{"compound": "Cs4AuICl2", "space_group": "I4/mmm", "method": "r2SCAN+rVV10", "electrons per atom (filled shells, Cs 5p)": 6.0, "band centre from the valence band top (filled shells, Cs 5p) [eV]": -7.47, "electrons per atom (filled shells, Au 5d)": 10, "band centre from the valence band top (filled shells, Au 5d) [eV]": -1.36, "electrons per atom (filled shells, I 5p)": 5.7, "band centre from the valence band top (filled shells, I 5p) [eV]": -1.28}
{"compound": "skutterudite EuPt4Ge12", "method": "r²SCAN", "electrons per atom (filled shells, Eu 5d)": 1.8, "band centre from the Fermi level (filled shells, Eu 5d) [eV]": -3.65, "electrons per atom (filled shells, Eu 4f)": 6.8, "band centre from the Fermi level (filled shells, Eu 4f) [eV]": -0.51, "electrons per atom (filled shells, Pt 5d)": 8.9, "band centre from the Fermi level (filled shells, Pt 5d) [eV]": -3.87}
{"compound": "C12H14N4NiO6", "space_group": "P-1", "method": "r2SCAN+rVV10", "electrons per atom (filled shells, Ni 3d)": 8.2, "band centre from the valence band top (filled shells, Ni 3d) [eV]": -1.46, "electrons per atom (filled shells, C 2p)": 2.5, "band centre from the valence band top (filled shells, C 2p) [eV]": -5.81, "electrons per atom (filled shells, O 2p)": 4.8, "band centre from the valence band top (filled shells, O 2p) [eV]": -4.18}
{"compound": "MgCo5(P2O7)4", "space_group": "P1", "method": "r2SCAN+U", "electrons per atom (filled shells, Co 3d)": 6.9, "band centre from the valence band top (filled shells, Co 3d) [eV]": -4.78, "electrons per atom (filled shells, P 3p)": 1.1, "band centre from the valence band top (filled shells, P 3p) [eV]": -6.06, "electrons per atom (filled shells, O 2p)": 5.0, "band centre from the valence band top (filled shells, O 2p) [eV]": -3.70}
{"compound": "Fe5Ga3Si2", "space_group": "Cmcm", "method": "r²SCAN", "electrons per atom (filled shells, Si 3p)": 3.0, "band centre from the Fermi level (filled shells, Si 3p) [eV]": -4.31}
{"compound": "FeAgSn4", "space_group": "I4/mcm", "method": "r²SCAN", "electrons per atom (filled shells, Fe 3d)": 6.8, "band centre from the Fermi level (filled shells, Fe 3d) [eV]": -2.40, "electrons per atom (filled shells, Ag 4d)": 9.8, "band centre from the Fermi level (filled shells, Ag 4d) [eV]": -5.34, "electrons per atom (filled shells, Sn 5s)": 1.6, "band centre from the Fermi level (filled shells, Sn 5s) [eV]": -7.05}
{"compound": "SrMgAl", "space_group": "Imm2", "method": "r²SCAN", "electrons per atom (filled shells, Al 3p)": 3.3, "band centre from the Fermi level (filled shells, Al 3p) [eV]": -1.59}
{"compound": "MoNi12Zn3", "space_group": "P4/mmm", "method": "r²SCAN", "electrons per atom (filled shells, Mo 4d)": 5.4, "band centre from the Fermi level (filled shells, Mo 4d) [eV]": -3.77, "electrons per atom (filled shells, Ni 3d)": 8.9, "band centre from the Fermi level (filled shells, Ni 3d) [eV]": -2.02, "electrons per atom (filled shells, Zn 3d)": 10, "band centre from the Fermi level (filled shells, Zn 3d) [eV]": -7.27}
{"compound": "EuAg5", "space_group": "P6/mmm", "method": "r²SCAN", "electrons per atom (filled shells, Eu 5d)": 1.5, "band centre from the Fermi level (filled shells, Eu 5d) [eV]": -2.86, "electrons per atom (filled shells, Eu 4f)": 6.9, "band centre from the Fermi level (filled shells, Eu 4f) [eV]": -0.38, "electrons per atom (filled shells, Ag 4d)": 9.8, "band centre from the Fermi level (filled shells, Ag 4d) [eV]": -4.94}
{"compound": "Ir3In7", "space_group": "Im-3m", "method": "r²SCAN", "electrons per atom (filled shells, Ir 5d)": 8.2, "band centre from the Fermi level (filled shells, Ir 5d) [eV]": -2.29, "electrons per atom (filled shells, In 5s)": 1.1, "band centre from the Fermi level (filled shells, In 5s) [eV]": -5.46, "electrons per atom (filled shells, In 5p)": 1.9, "band centre from the Fermi level (filled shells, In 5p) [eV]": -3.36}
{"compound": "CsPdRhF6", "space_group": "Imma", "method": "r²SCAN", "electrons per atom (filled shells, F 2p)": 5.6, "band centre from the valence band top (filled shells, F 2p) [eV]": -4.51}
{"compound": "neodymium oxytungstate", "space_group": "C2/c", "method": "r²SCAN", "electrons per atom (filled shells, Nd 5d)": 1.2, "band centre from the valence band top (filled shells, Nd 5d) [eV]": -2.80, "electrons per atom (filled shells, W 5d)": 3.1, "band centre from the valence band top (filled shells, W 5d) [eV]": -4.80, "electrons per atom (filled shells, O 2p)": 4.8, "band centre from the valence band top (filled shells, O 2p) [eV]": -2.58}
{"compound": "VWMo3", "space_group": "Cmcm", "method": "r²SCAN", "electrons per atom (filled shells, V 3d)": 3.8, "band centre from the Fermi level (filled shells, V 3d) [eV]": -1.88, "electrons per atom (filled shells, W 5d)": 4.9, "band centre from the Fermi level (filled shells, W 5d) [eV]": -2.96, "electrons per atom (filled shells, Mo 4d)": 5.2, "band centre from the Fermi level (filled shells, Mo 4d) [eV]": -2.70}
{"compound": "La3CrIn3Ge2", "space_group": "P-62m", "method": "r²SCAN", "electrons per atom (filled shells, La 5d)": 2.2, "band centre from the Fermi level (filled shells, La 5d) [eV]": -2.20, "electrons per atom (filled shells, La 4f)": 0.2, "band centre from the Fermi level (filled shells, La 4f) [eV]": -1.54, "electrons per atom (filled shells, Cr 3d)": 4.9, "band centre from the Fermi level (filled shells, Cr 3d) [eV]": -2.00}
{"compound": "K3TlY2O6", "space_group": "C2/m", "method": "r²SCAN", "electrons per atom (filled shells, Y 4d)": 1.2, "band centre from the valence band top (filled shells, Y 4d) [eV]": -1.71, "electrons per atom (filled shells, O 2p)": 5.0, "band centre from the valence band top (filled shells, O 2p) [eV]": -1.09}
{"compound": "La8Co2Pt3", "space_group": "C2/m", "method": "r²SCAN", "electrons per atom (filled shells, La 5d)": 2.1, "band centre from the Fermi level (filled shells, La 5d) [eV]": -1.94, "electrons per atom (filled shells, La 4f)": 0.2, "band centre from the Fermi level (filled shells, La 4f) [eV]": -1.91, "electrons per atom (filled shells, Co 3d)": 8.0, "band centre from the Fermi level (filled shells, Co 3d) [eV]": -1.55}
{"compound": "Sc3Zn2Ga3", "space_group": "Cmcm", "method": "r²SCAN", "electrons per atom (filled shells, Sc 3d)": 1.9, "band centre from the Fermi level (filled shells, Sc 3d) [eV]": -1.60, "electrons per atom (filled shells, Zn 3d)": 9.9, "band centre from the Fermi level (filled shells, Zn 3d) [eV]": -7.62, "electrons per atom (filled shells, Ga 4s)": 1.3, "band centre from the Fermi level (filled shells, Ga 4s) [eV]": -6.75}
{"compound": "Nb4Au2CN", "space_group": "P-3m1", "method": "r²SCAN", "electrons per atom (filled shells, Nb 4d)": 4.0, "band centre from the Fermi level (filled shells, Nb 4d) [eV]": -3.13, "electrons per atom (filled shells, Au 5d)": 9.5, "band centre from the Fermi level (filled shells, Au 5d) [eV]": -4.71, "electrons per atom (filled shells, C 2p)": 3.2, "band centre from the Fermi level (filled shells, C 2p) [eV]": -4.57}
{"compound": "ZrPdAg", "space_group": "P63/mmc", "method": "r²SCAN", "electrons per atom (filled shells, Zr 4d)": 3.0, "band centre from the Fermi level (filled shells, Zr 4d) [eV]": -2.44, "electrons per atom (filled shells, Pd 4d)": 9.2, "band centre from the Fermi level (filled shells, Pd 4d) [eV]": -3.76, "electrons per atom (filled shells, Ag 4d)": 9.8, "band centre from the Fermi level (filled shells, Ag 4d) [eV]": -5.12}
{"compound": "BaFeF5", "space_group": "C2/c", "method": "r2SCAN+U", "electrons per atom (filled shells, Ba 5p)": 6.0, "band centre from the valence band top (filled shells, Ba 5p) [eV]": -9.43, "electrons per atom (filled shells, Fe 3d)": 5.5, "band centre from the valence band top (filled shells, Fe 3d) [eV]": -5.23, "electrons per atom (filled shells, F 2p)": 5.7, "band centre from the valence band top (filled shells, F 2p) [eV]": -2.23}
{"compound": "NiSnGe", "space_group": "F-43m", "method": "r²SCAN", "electrons per atom (filled shells, Ge 4s)": 1.5, "band centre from the Fermi level (filled shells, Ge 4s) [eV]": -8.77, "electrons per atom (filled shells, Ge 4p)": 2.8, "band centre from the Fermi level (filled shells, Ge 4p) [eV]": -4.05}
{"compound": "EuCoOSe", "space_group": "P6_3mc", "method": "r²SCAN", "electrons per atom (filled shells, O 2p)": 4.9, "band centre from the Fermi level (filled shells, O 2p) [eV]": -4.63, "electrons per atom (filled shells, Se 4p)": 4.8, "band centre from the Fermi level (filled shells, Se 4p) [eV]": -4.11}
{"compound": "C4H12N6O3", "space_group": "P-1", "method": "r2SCAN+rVV10", "electrons per atom (filled shells, N 2p)": 3.5, "band centre from the valence band top (filled shells, N 2p) [eV]": -5.01}
{"compound": "ScIrPdSn", "space_group": "F-43m", "method": "r²SCAN", "electrons per atom (filled shells, Sc 3d)": 1.8, "band centre from the Fermi level (filled shells, Sc 3d) [eV]": -2.86, "electrons per atom (filled shells, Ir 5d)": 8.2, "band centre from the Fermi level (filled shells, Ir 5d) [eV]": -2.79, "electrons per atom (filled shells, Pd 4d)": 9.3, "band centre from the Fermi level (filled shells, Pd 4d) [eV]": -3.64}